DFT results

Pb7SCl12 (space group R-3, #148) was studied in HSE06, where its calculated least direct gap equals 3.42 eV and its calculated band gap with spin-orbit coupling equals 2.92 eV.

YWN2(221) surface (space group P-1, #2) was studied in r²SCAN+rVV10 (remark: perhaps lowered by a distortion), where its surface energy equals 1.53 J/m2.

ZrPd2 (space group I4/mmm) was studied in r²SCAN, at 300 K with vibrations, where its volume at 300 K with vibrations by r2SCAN equals 17.34 Å³ per atom.

SrLa2Mg3Sb2O12 (space group P1, #1) was studied in r²SCANh, of the electrons alone, at long wavelengths, where its birefringence equals 0.013 and its refractive index equals 1.920.

Within r2SCAN, BaLa2O2 (space group I4/mmm, #139) (spin polarisation off) is found to have a density of 4.26 g/cm³, a cohesive energy of 5.53 eV/atom and a states at Fermi level of 0.82 per eV per atom.

Within r²SCAN+U, LaCoTeO6 (space group P-31c, #163) is found to have an electronic permittivity of 4.28, a lowest optical vibration at Γ of 83 cm⁻¹, a highest vibration at Γ, with the longitudinal shift of 731 cm⁻¹, a lowest polar vibration of 94 cm⁻¹ and a static birefringence of 0.208.

Hf2Pt3Zn(11-20) surface (space group P-3m1, #164) was studied in r2SCAN, where its surface energy equals 1.56 J/m2.

KTlBr4 (space group Pnna, #52) was studied in r²SCANh, where its calculated band gap equals 2.90 eV.